| compound | symmetry | case | method | remark | result | measured |
|---|---|---|---|---|---|---|
| HgKSb | P63/mmc, No. 194 | Se dopant on a Sb site (Se_Sb), 12.5% Se | RPBE | doubtful: the moment doesn't fit the electron count, so bands are partly filled on this k-mesh | total magnetization of the cell 0.540 μB; largest local spin magnetic moment μ_spin 0.114 μB | - |
| Ge3Si5Sn6 | Cm, No. 8 | - | r2SCAN | - | E_f 0.12 eV per atom | - |
| YLuSe2F2 | R-3m | - | PET-MAD-S 1.6 (machine-learned potential) | - | E_f -3.17 eV per atom | - |
| CoFe (11-20) | P-6m2, No. 187 | 7.3 Å film | PBEsol | doubtful | work function φ 4.65 eV | - |
| hexagonal Si2V (0001) | - | 8.4 Å film | PBEsol | - | mean density of states in a window of roughly ±0.2 eV centred on EF 0.664 states/eV per atom; spin polarization P close to the Fermi level -7.15 %; largest local spin magnetic moment μ_spin 0.910 μB | - |
| LaB12Pb | P4/mmm | neutral B vacancy (site 1 of 3), 28-atom cell | PBEsol | - | avg. 1NN radial relaxation around the defect (+ outward, − inward) 0.030 Å; largest displacement magnitude among host-lattice atoms 0.234 Å | - |
| GeO6Si2 | C2, No. 5 | N dopant on an O site (N_O) (site 1 of 3), 4.17% N | LDA | - | total magnetization of the cell 1 μB; largest local spin magnetic moment μ_spin 0.302 μB | - |
| NbO6Sr2Ti | P4/mmm, No. 123 | - | LDA | - | cell parameter a 5.542 Å; c-axis lattice parameter 3.930 Å | - |
| Cu5Ni2 (100) | C2/m, No. 12 | 8.2 Å film | MEAM (force field) | - | E_surf 1.42 J/m2 | - |
| Ti (10-10) | P6/mmm, No. 191 | 14.5 Å film | PBE | - | E_surf 2.40 J/m2 | Ti (phase not stated): mean surface energy 1.69 J/m² (solid-vapor, at the melting point) |
| Ga4Te3Se | P3m1 | neutral Ga-on-Te antisite (site 1 of 3), under +2.25% of biaxial strain in the (0001) plane, 32-atom cell | HSE06 | - | total magnetization of the cell 0.994 μB; largest local spin magnetic moment μ_spin 0.183 μB | - |
| Se4SnZr | - | neutral antisite Se on the Sn sublattice (Se_Sn) in a sheet, 36-atom cell | HSE06 | doubtful: the step to a band edge, which was taken from another method's bands, may not hold here | E_vac − E_VBM 6.23 eV | - |
| Ag2Y3 | P4/mbm, No. 127 | - | PBE | - | lowest ω_opt(Γ) (< 0 if imaginary) 43.91 cm-1 | - |
| Mg4SSeTe2 | Pm, No. 6 | Bi dopant on a Se site (Bi_Se), 1 in 4 | PBE0 | doubtful | total magnetization of the cell 0.000 μB; largest local spin magnetic moment μ_spin 0.000 μB | - |
| SSeSn | C2/m, No. 12 | isolated sheet, 1 layer | PBE+D3(BJ) | - | E_vac − E_CBM 5.29 eV | - |
| Ga2LaPt3 | P6/mmm, No. 191 | - | LDA | - | mean density of states in a window of roughly ±0.4 eV centred on EF 0.410 states/eV per atom | - |